Simulation summary

## zinc sulfide (ZnS) in F-43m, No. 216, brittle cleavage parallel to the (111) crystallographic plane, cleavage between adjacent Zn and S planes spaced 2.34 Å apart
r2SCAN meta-GGA results
unrelaxed E_sep (opening δ = 0.15 Å): 0.081 J m⁻²
unrelaxed E_sep (opening δ = 0.3 Å): 0.265 J m⁻²
unrelaxed E_sep (opening δ = 0.45 Å): 0.498 J m⁻²
unrelaxed E_sep (opening δ = 0.6 Å): 0.751 J m⁻²
unrelaxed E_sep (opening δ = 0.8 Å): 1.087 J m⁻²
unrelaxed E_sep (opening δ = 1.05 Å): 1.480 J m⁻²

## Si-Br hydrolysis (aq., HF-assisted, Si(SiH3)3-Br cluster for post-halogen-etch Si), 3 additional explicit water molecules, 1 M etchant, associative mechanism
LC-ωPBE-D3(BJ)/SMD//B3LYP-D4 results
remark: this method missed its lab check; the change with temperature is unreliable; rough, as its top isn't a saddle
log10 of the per-bond transition state theory rate in s⁻¹ at 80 °C in 1 M etchant: 5.6

## α-cristobalite SiO2(101) slab bearing 4.9 single silanols (≡Si-OH) per square nanometer of surface, band of the antisymmetric C-H stretch of CH3 bonded to N (the lower in wavenumber of 2 such; 2 modes per cell) at the reacting site after the step O-H* + SiMe2(NMe2)2 → O-SiMe(NMe2)2* + CH4, simulation cell of 1.6 nm²
GGA-PBEsol results
remark: not checked against measurements; the product may have lower forms
infrared intensity I⊥ (per cell, field perpendicular to the surface plane): 1.2 km/mol

## monoclinic (P21/c) Hf0.5Zr0.5O2 with La on 3.12% of the cation sites, Y on 3.12% of the cation sites and compensating vacancies on 1.56% of the O sites, stress-free, one quasi-random Hf15Zr15LaYO63 cell
r²SCAN+rVV10 results
effective number of nearest neighbors of La: 5.8
mean interatomic distance from La to its bonded neighbors: 2.364 angstrom
effective number of nearest neighbors of Hf: 6.6
mean interatomic distance from Hf to its bonded neighbors: 2.124 angstrom
effective number of nearest neighbors of Zr: 6.6
mean interatomic distance from Zr to its bonded neighbors: 2.141 angstrom

## intermetallic BaBi3 in Pm-3m, No. 221, r²SCAN geometry
GGA-PBEsol results
remark: without dispersion, so weakly bound layers or chains may lie too far apart; the lattice has imaginary phonons at 295 K in one or more functionals
ballistic conductance per unit area across the (001) plane: 0.546 ×10¹⁵ S/m²
ballistic conductance per unit area across the (110) plane: 0.541 ×10¹⁵ S/m²
ballistic conductance per unit area across the (111) plane: 0.552 ×10¹⁵ S/m²

## gaseous La(SiH3)3, name: tris(silyl)lanthanum
CCSD(T)//ωB97X-D3(BJ) results
remark: not checked against measurements
vertical ionization energy: 8.16 eV
adiabatic ionisation energy to the rearranged cation: 5.90 eV
vertical electron affinity: 1.53 eV
adiabatic electron affinity (AEA): 1.76 eV
VDE (anion): 1.78 eV

## amorphous In-Zn oxide (In:Zn = 1:1), O atom (neighbours Zn at 1.89 Å (which has 4 O), Zn at 1.98 Å (4 O), In at 2.04 Å (6 O), In at 2.15 Å (6 O)), defect-free, quenched sample 4, 1 eV broadening, energy scale calibrated to ZnO's measured peak
r²SCAN with a full core hole results
remark: not checked against measurements; a learned potential made the glass
peak absorption cross section at the oxygen K edge (1st peak out of 2): 0.95 Mb
O K-edge absorption cross section at the 2nd of 2 peaks: 1.08 Mb

## tantalum carbide (TaC) in Fm-3m, No. 225, N_i, most stable position, N coordination: 1 C
r2SCAN meta-GGA results
d_min(N-C): 1.34 angstrom
d(N–nearest ideal C site): 1.01 angstrom